Computed values

Q: What does PBEsol give for orthorhombic LaTaO4 (strained +0.75% in shear between [001] and [100])?
A: The effective mass of electrons is 1.47 m0.

Task: estimate the LDA result for RbZnP (P-6m2).
Answer: effective mass of electrons 0.15 m0

Q: What does r²SCAN give for Hf2FePtSb2 (I-42d) (biaxial ε∥ = -1.2%, (001) plane) (remark: doubtful)?
A: The effective mass of electrons is 1.90 m0.

Task: estimate the LDA result for tetragonal perovskite SrHfO3 (uniaxial [110] strain of +1.5%, laterally clamped).
Answer: effective mass of electrons 0.60 m0